[r²SCAN+rVV10] Sb(SiMe3)3 adsorbed on hydroxylated α-Al2O3(0001), with 15.3 bridging OH per nm², molecular adsorbate, areal density 0.73 nm⁻²: minimum nonbonded Sb(ads)···H(surf) distance = 2.61 angstrom, maximum change in Sb–Si bond length upon adsorption = -0.017 angstrom